DFT results

CH3CH2CH2* → CH3CHCH2* + H* on the Si-terminated tetragonal WSi2(112) surface
functional: RPBE//rev-vdW-DF2
remark: not checked against measurements
reaction energy with each species adsorbed separately: 0.34 eV

Si2H6* dissociation to SiH3SiH2* + H* on Cl/Mo(110) with 5.3 Cl atoms/nm², 1.12 nm² cell
functional: rev-vdW-DF2
remark: not checked against measurements; an adsorbate has partly split; it may split as it lands; the layer rearranges into a higher form than its reference, and a lower one may exist; an adsorbed state may be short-lived
reaction energy with each species adsorbed separately: 0.05 eV

bare Ru(0001), reaction Ru(tmm)(CO)3 → C7H5O3Ru* + H* (by C-H scission; Ru(tmm)(CO)3 = tricarbonyl(trimethylenemethane)ruthenium) at a full inhibitor layer of thiophene (bound by thiophene → C4H4S*; 2.5 per nm²), less one molecule per cell,, 1.57 nm² cell
functional: optB88-vdW//r²SCAN+rVV10
remark: not checked against measurements
reaction energy with the products still adsorbed, referenced to the separated reactants: -1.52 eV

a-SiO2 with an OH site density of 4.1 sites/nm², reaction O-H* + RuCp2 → O-Ru(C5H5)* + CpH (RuCp2 = bis(cyclopentadienyl)ruthenium) at a full inhibitor layer of bis(dimethylamino)dimethylsilane (bound by SiMe2(NMe2)2 + H* → SiC4H12N* + C2H7N; 2.1 per nm²), 1.45 nm² cell
functional: r²SCAN+rVV10
remark: not checked against measurements; one patch of a glass that a learned potential made; the separated products may be too high; the slab has a lower form
ΔE, separated reactants → separated products: 2.28 eV

the reaction Ir(CH2CHCH2)(CO)* → Ir(CH2CHCH2)* + CO* on Al/Ir-terminated IrAl(110)
functional: r²SCAN+rVV10//rev-vdW-DF2
remark: this method puts whole depositions too far uphill
reaction energy with each species adsorbed separately: -0.04 eV

breakdown of CH2OH already adsorbed on Al/Co-terminated CoAl(110) into CH2* and OH*
functional: optB88-vdW//rev-vdW-DF2
remark: not checked against measurements
reaction energy with each species adsorbed separately: -0.90 eV

reaction Ni(Me-amd)2* + H* → Ni(Me-amd)* + HMe-amd* on Al/Ni-terminated NiAl(110), HMe-amd: N,N'-dimethylacetamidine, Me-amd: N,N'-dimethylacetamidinate
functional: optB88-vdW//rev-vdW-DF2
remark: this method puts whole depositions too far uphill
reaction energy with each species adsorbed separately: 0.34 eV

elementary step BHF2* + * → BF2* + H* on W(110)
functional: r²SCAN+rVV10//rev-vdW-DF2
remark: not checked against measurements
reaction energy with each species adsorbed separately: 0.00 eV